Computed values

Calculations on an H atom (of a hydroxyl; nearest O at 0.974 and 2.38 Å; its O has In at 2.16 Å (which has 5 O), In at 2.24 Å (5 O), In at 2.65 Å (5 O)) at an O vacancy holding two H (charge +2; as one H on metal and a hydroxyl; the missing O was bonded to 2 In, 1 Ga and 1 Zn; nearest metals Zn at 2.0 Å, In at 2.2 Å, In at 2.3 Å, Ga at 2.5 Å and In at 3.4 Å) in amorphous 1:2:1 indium-gallium-zinc oxide with LAK on r²SCAN geometries (remark: such values missed their lab check, which had only other elements; a learned potential made the glass) yield a ²H C_Q of 0.277 MHz and a η (EFG) of 0.05.